According to r2SCAN, SnRh5Sc2B2 [#127] has a zz component of the Sc electric-field-gradient tensor in its principal axis system of -1.40 ×10²¹ V/m², a Sc-site field-gradient asymmetry parameter of 0.13, a Sc NQCC (absolute value) of 7.47 MHz, a frequency of the uppermost Sc NQR line of 1.60 MHz, a zz component of the Sn electric-field-gradient tensor in its principal axis system of 10.6 ×10²¹ V/m² and a Sn-site field-gradient asymmetry parameter of 0.00.